First-principles data

Task: estimate the HSE06//r2SCAN+rVV10 result for a single Cu adatom on 3%-biaxially-tensile-strained monolayer WS2 (remark: the same calculation in r2SCAN+rVV10 missed its lab check on barriers).
Answer: hopping barrier along the easiest diffusion direction 0.225 eV

Task: estimate the r2SCAN on HSE06 geometries result for Sc on Hf's site next to interstitial H in monoclinic HfO2 (space group P21/c) (charge +1, spin 1/2, about C1 symmetry, nucleus: O with 3 Hf at 2.02 to 2.21 Å, 2.74 Å from the atom with the most spin) (remark: in a test radical the isotropic part was over 25% off the all-electron value).
Answer: ¹⁷O Fermi contact term -12.8 MHz and anisotropic ¹⁷O hyperfine coupling constant b (A∥ = a + 2b) -12.0 MHz

Task: estimate the HSE06 on r2SCAN geometries result for an O atom (bonded to 1 In, 2 Ga and 1 Zn; to 1 In, 1 Ga and 1 Zn without the defect; 2.48 Å from the defect) at an O vacancy holding one H (charge -1; as H on metal; the missing O was bonded to 1 In, 1 Ga and 1 Zn; nearest metals Ga at 1.5 Å, In at 1.8 Å, Zn at 2.3 Å, In at 3.4 Å and Ga at 3.6 Å) in a-InGaZnO (In:Ga:Zn = 1:4:1) (remark: such values missed their lab check; a learned potential made the glass; metals trap two of the electrons, and in HSE06 such forms are almost never as stable as charge +1).
Answer: C_Q(¹⁷O) -3.51 MHz

Task: estimate the RPBE//rev-vdW-DF2 result for isomerization of the cyclic adsorbate cyclo[CCCHCHCH]* to ring-opened CCHCHCHC* on Pt(111) (remark: not checked against measurements).
Answer: ΔE_r (each adsorbed species calculated separately) -1.26 eV

Q: What does transition-state theory on r2SCAN+rVV10 give for the Bi monomer at an A step (square microfacet) on Au(111) (remark: this method missed its lab check on barriers)?
A: The jump rate per path over the step edge to the lower terrace at 25 °C is 19000 s⁻¹, the jump rate per path over the step edge to the lower terrace at 100 °C is 760000 s⁻¹, the jump rate per path over the step edge to the lower terrace at 250 °C is 4.9e+07 s⁻¹ and the jump rate per path over the step edge to the lower terrace at 400 °C is 5e+08 s⁻¹.

Task: estimate the rev-vdW-DF2 result for the band of the symmetric C-H stretch of CH3 bonded to C (one mode per cell) at the reacting site after the step Si-H* + Hf(NEtMe)4 → Si-NEtMe* + HfH(NEtMe)3 on Si(100)-(2×1)-H phase with all dimers doubly occupied as H–Si–Si–H (1.2 nm² cell) (remark: not checked against measurements; the product may have lower forms).
Answer: infrared intensity I_⊥ (per cell, field perpendicular to the surface plane) 1.7 km/mol

Task: estimate the HSE06 result for an O–Mg defect pair (OC–MgSi) in 4H-SiC (4H polytype, charge +1, spin 1/2, on the hexagonal site of C and the quasi-cubic site of Si, about C1 symmetry, nucleus: Mg with 3 C at 2.05 to 2.16 Å and 1 O at 2.09 Å, part of the defect, 2.16 Å from the atom with the most spin).
Answer: C_Q(²⁵Mg) -17.4 MHz, quadrupolar asymmetry parameter η_Q 0.38, spin density integrated over the atom's Voronoi cell 0.054 electrons, net s-electron spin within the atom's projector augmented-wave sphere -0.003 electrons, local p-channel spin population (PAW-sphere projection) 0.018 electrons and N_d↑ − N_d↓ in the atom's PAW sphere 0.006 electrons

Task: estimate the r2SCAN+rVV10 on rev-vdW-DF2 geometries result for an ordered monolayer of C6H6O (R-OH → RO* + H*, R = phenyl, H* on a surface anion) on bare tetragonal SrTiO3(001), SrO-ended (2.2 molecules per nm², 2 per cell) (remark: this kind of calculation missed its lab check; such changes were mostly too negative).
Answer: work function change upon coating (vacuum level shift, no band bending) 1.83 eV

Q: What does r²SCAN give for an In atom (bonded to 6 O; 3.34 Å from the defect) at interstitial H (charge -1; as H on metal; nearest metals In at 1.9 Å, In at 1.9 Å, Ga at 2.3 Å, In at 3.2 Å and Ga at 3.3 Å) in non-crystalline In-Ga oxide of metal composition In:Ga = 2:1 (remark: not checked against measurements; a learned potential made the glass; usually not the lowest form at this charge; without the cell's charged background, about 0.2 eV higher per unit of positive charge; with the core hole its sign may differ)?
A: The initial-state In 1s binding energy relative to the average for indium in the defect-free film is -0.16 eV and the initial-state contribution to the In 1s binding energy shift, referenced to the same atom with no defect present is 0.07 eV.

Q: What does HISS give for a near-interfacial O vacancy in the Al2O3/InAs(001) heterostructure (In-terminated substrate) (3.2 Å into the amorphous Al2O3 from interface 2, the lower cation-terminated (001) face of InAs against Al2O3, at a site bonded to 3 Al) (remark: one site in one model; one charge is only metastable; includes a wider rearrangement of the stack; a nearby site is lower; a lower state of another sort isn't counted; a lower structure may be missing; the same calculation in HSE06 missed its lab check)?
A: The thermodynamic charge transition level ε(+2/+1) referenced to the InAs valence band maximum is 3.77 eV and the thermodynamic charge transition level ε(+2/0) referenced to the InAs valence band maximum is 2.40 eV.

Q: What does HSE06 give for a Fe–F defect pair (FeGa–FO) in β-Ga2O3 (in its lowest form at each charge) (remark: the pair may not be bound; not checked against measurements)?
A: The (+/2+) thermodynamic transition level above the valence band edge is 0.32 eV, the pressure derivative of the (+2/+1) level position above the valence-band maximum is 14 meV/GPa and the rate of change with pressure of E_C − E_T for the (+2/+1) level is 32 meV/GPa.

Task: estimate the r²SCAN result for Ga/V co-substituted Pca2₁ HfO2 (Ga on 9.38% of cation sites, V on 9.38% of cation sites) (stress-free, one quasi-random Hf26Ga3V3O64 cell, single domain, axis 1 the long one and 3 along the polarization as counted from fluorite) (remark: not checked against measurements).
Answer: stiffness coefficient C11 79 GPa, stiffness coefficient C22 342 GPa, stiffness coefficient C33 344 GPa, stiffness coefficient C23 119 GPa, stiffness coefficient C13 17 GPa and stiffness coefficient C12 58 GPa

Q: What does DD-PBE0 give for a-In-Ga-Zn-O (In:Ga:Zn = 3:2:1) containing an O_i defect (Fermi level at the conduction band minimum, against ½O2) (remark: a learned potential made the glass; not checked against measurements, and a related check on crystals missed)?
A: The standard deviation of the defect formation energy across sites (q = -2) is 0.27 eV.

Task: estimate the DD-PBE0 result for interstitial H in amorphous Sn-Zn oxide (Sn:Zn = 1:1) (155-atom sample no. 5) (remark: a learned potential made the glass; the activation energy is too high, to judge by measurements on In-Ga-Zn oxides).
Answer: long-range diffusion barrier relative to the most stable site, q = +1 1.26 eV

Q: What does r2SCAN+rVV10 give for Sn-alloyed polar Pca2₁ ZrO2 with Sn on 6.25% of cation sites ((111) film at +2% biaxial strain, one quasi-random Zr30Sn2O64 cell, lowest unconstrained path found for polarization reversal in 32 formula units) (remark: not checked against measurements; the saddle is unconfirmed)?
A: The ferroelectric switching barrier is 18.9 meV per formula unit.

Q: What does r²SCAN give for a free-standing (111) slab, 1.24 nm thick, of TiSi2 (space group Fddd) (with a the shortest axis and c the longest, 20 atomic layers, both faces Si-terminated and cut 0.28 Å above the next Si layer, with 4.4 F atoms/nm² adsorbed in an ordered layer on the top face, 300 K, current along [1-10]) (remark: not checked against measurements; for the clean film: partly reconstructed from the ideal cut)?
A: The G_bal/G_bal,clean along the same crystal direction is 0.913.

Task: estimate the GGA-PBEsol result for the band of the symmetric C-H stretch of CH3 bonded to three Mo (one mode per cell) at the reacting site after the step OMe* → O* + CH3* (earlier: OMe is adsorbed alone) on clean Mo(110) surface (1.1 nm² cell) (remark: not checked against measurements; the product may have lower forms).
Answer: infrared intensity I_⊥ (per cell, field perpendicular to the surface plane) 0.4 km/mol

Q: What does PBEsol on HSE06 geometries give for a La–C defect pair (LaAl–CO) in alpha-Al2O3 (space group R-3c) (charge +1, spin 1/2, about C1 symmetry, nucleus: O with 1 C at 1.45 Å and 2 Al at 1.86 to 1.98 Å, 1.45 Å from the atom with the most spin) (remark: this charge is never the stable one)?
A: The ¹⁷O Fermi contact term is -2.61 MHz, the anisotropic ¹⁷O hyperfine coupling constant b (A∥ = a + 2b) is -11.7 MHz, the nuclear quadrupole coupling constant of ¹⁷O is -7.95 MHz and the spin density integrated over the atom's Voronoi cell is 0.065 electrons.

Task: estimate the r²SCAN result for Al diffusion along the Σ13 (31-40)[0001] symmetric tilt grain boundary in hcp Ru (remark: this method missed its lab check).
Answer: migration barrier of the Al_Ru–V_Ru complex in the [0001] direction 1.57 eV, migration barrier of the Al_Ru–V_Ru complex in the [5-720] direction 1.71 eV, Al interstitial(cy) migration barrier along [0001] 1.33 eV and Al interstitial(cy) migration barrier along [5-720] 2.11 eV

Task: estimate the r2SCAN on HSE06 geometries result for a substitutional Be impurity at the In site (BeIn) in c-In2O3 (charge 0, spin 1/2, on the In site with 6 O at a mean 2.19 Å, about C1 symmetry, nucleus: O with 3 In at 2.18 to 2.25 Å, with the most spin) (remark: a lower, rearranged state exists; in a test radical the isotropic part was over 25% off the all-electron value).
Answer: ¹⁷O Fermi contact term -92.8 MHz and anisotropic ¹⁷O hyperfine coupling constant b (A∥ = a + 2b) -114 MHz

Task: estimate the HSE06-D3(BJ)//r2SCAN+rVV10 result for the etch step (*Ge)GeH2(OH) + H2O(g) → *GeH + GeH2(OH)2(g) (H2O breaking the last Ge-Ge back bond) on Ge(111), with one H on each top Ge atom (1.25 nm² cell) (remark: its k-points omit Γ, so the gap may be too wide).
Answer: calculated energy gap E_g of the thin slab with its surface states prior to the reaction 1.82 eV, HOMO level of the slab before the etch step (E_vac = 0) -5.07 eV, lowest unoccupied level of the slab relative to the vacuum level before reaction -3.25 eV, calculated electronic band gap of the thin slab in the transition structure, with surface states included 1.79 eV, calculated E_LUMO − E_HOMO of the reacted thin slab (surface states counted, any gas product removed) 1.82 eV and vacuum-referenced energy of the slab's highest occupied state after reaction and desorption of any volatile product -4.87 eV

Task: estimate the r2SCAN on HSE06 geometries result for a Zn–N defect pair (ZnSn–NO) in tetragonal rutile SnO2 (charge -2, spin 1/2, about C2v symmetry, nucleus: Zn with 1 N at 2.06 Å and 5 O at 2.06 to 2.14 Å, part of the defect, 2.06 Å from the atom with the most spin) (remark: the isotropic part lacks core polarization).
Answer: ⁶⁷Zn Fermi contact parameter a -20.6 MHz and axial hyperfine parameter b(⁶⁷Zn) (where A∥ = a + 2b) -0.91 MHz

Q: What does HSE06 give for an O vacancy complexed with added hydrogen near the interface of a GeO2 film with its Ge(001) substrate (0.4 Å into the amorphous GeO2 from interface 1) (remark: one site in one model; the passivant doesn't stay bonded at the defect)?
A: The spin-only total magnetic moment of the supercell, charge state -1 is 0.00 μ_B, the shortest bond distance from the H atom, to a neighbouring O, charge state -1 is 0.979 Å and the intrinsic atomic orbital (IAO) partial charge of H in charge state -1 is 0.38 e.

Q: What does PBEsol on r2SCAN+rVV10 geometries give for an MFM capacitor at V = 0 (film: Pca21 HfO2 (001), both electrodes: TiN (111) with Ti termination) (8 cation planes thick, rock-salt TiN strained to fit the film, abrupt single-domain model, polarization counted from cubic fluorite, with 1/2 O removed and 1/2 N added for each outermost cation at its top interface, at the bottom electrode) (remark: the same calculation in r2SCAN+rVV10 missed its lab check; a band edge is near the Fermi level in r2SCAN+rVV10, so carriers may spill into the film; electrons in the film probably pin an interface's barrier; includes any change in the interface's bonding)?
A: The change in the interfacial barrier E_C − E_F on ferroelectric switching (P away from minus toward the electrode) is -0.26 eV.